Calculated properties

rhombohedral AgScTe2 in R-3m, no. 166 / r2SCAN meta-GGA / mass density: 6.30 g/cm³ / signed distance to the hull of all other phases (positive above): 66 meV/atom / cohesion energy: 3.73 eV atom⁻¹
cubic C3Si in F-43m, no. 216 / r2SCAN meta-GGA / mass density: 1.86 g/cm³ / signed distance to the hull of all other phases (positive above): 1086 meV/atom / cohesion energy: 5.94 eV atom⁻¹
NaLi11Ag6BiSb5 in Pmm2 / r2SCAN meta-GGA / mass density: 5.78 g/cm³ / signed distance to the hull of all other phases (positive above): 27 meV/atom / cohesion energy: 2.58 eV atom⁻¹
tetragonal calcium metal (Ca) in I4/mmm, no. 139 / r2SCAN meta-GGA / mass density: 1.54 g/cm³ / signed distance to the hull of all other phases (positive above): 16 meV/atom / Fermi-level density of states: 1.47 per eV per atom [experiment: Ca (Fm-3m): density = 1.54 g/cm³ (given as relative density)]
NaBiS2 in R-3m / r2SCAN meta-GGA / mass density: 5.14 g/cm³ / signed distance to the hull of all other phases (positive above): -95 meV/atom / cohesion energy: 3.20 eV atom⁻¹
InSnBi in P63/mmc / r²SCAN+rVV10 / mass density: 8.56 g/cm³ / cohesion energy: 2.85 eV atom⁻¹ / Fermi-level density of states: 0.449 per eV per atom
monoclinic O12Rb2Sb2UW in P2, no. 3 / r2SCAN meta-GGA / mass density: 5.38 g/cm³ / signed distance to the hull of all other phases (positive above): 124 meV/atom / cohesion energy: 5.15 eV atom⁻¹
orthorhombic B4Mn3W in Amm2, no. 38 / r2SCAN meta-GGA / mass density: 8.92 g/cm³ / signed distance to the hull of all other phases (positive above): 28 meV/atom / cohesion energy: 5.73 eV atom⁻¹ / Fermi-level density of states: 0.27 per eV per atom
monoclinic niobium oxide triiodide (NbOI3) in Cm, no. 8 / r²SCAN+rVV10 / mass density: 4.71 g/cm³ / signed distance to the hull of all other phases (positive above): 46 meV/atom / cohesion energy: 3.96 eV atom⁻¹
TaVMn2 in Fm-3m / r2SCAN meta-GGA / mass density: 10.98 g/cm³ / signed distance to the hull of all other phases (positive above): 91 meV/atom / cohesion energy: 4.86 eV atom⁻¹ / Fermi-level density of states: 0.27 per eV per atom
rhombohedral Te2YZr in R-3m, no. 166 / r2SCAN meta-GGA / mass density: 6.55 g/cm³ / signed distance to the hull of all other phases (positive above): 267 meV/atom / cohesion energy: 4.66 eV atom⁻¹ / Fermi-level density of states: 0.45 per eV per atom
monoclinic BiFe2GdO6 in P21/m, no. 11 / r2SCAN meta-GGA / mass density: 8.14 g/cm³ / signed distance to the hull of all other phases (positive above): 33 meV/atom / cohesion energy: 5.37 eV atom⁻¹